a-InGaZnO4 cooled at a rate of 270 × 10¹² K/s, Zn atom (neighbours O at 1.93, 2.01 and 2.02 Å; H at 1.65 Å; nearest metal Zn at 2.98 Å; 1.65 Å from the defect) at an O vacancy holding one H (charge +1; as H on metal; the missing O was bonded to 1 In and 2 Zn; nearest metals Zn at 1.8 Å, In at 2.2 Å, Zn at 2.3 Å, In at 2.8 Å and Ga at 3.1 Å) / LAK ΔSCF on r2SCAN geometries (remark: not checked against measurements; a learned potential made the glass; includes a lasting rearrangement of the glass; without the cell's charged background, about 0.2 eV higher per unit of positive charge) / ΔE_B(Zn 2p) with respect to the pristine-film Zn average: 0.29 eV